Computed values

Within r2SCAN, the (010) face of orthorhombic Li2CuO2 (lithium copper oxide) in Immm (3.7 Å thin film) is found to have a highest spin magnetic moment among all atomic sites of 0.608 Bohr magnetons.